TASK run on NaBaPbNbO6 (F-43m) finished: mean electron mass = 0.28 m_e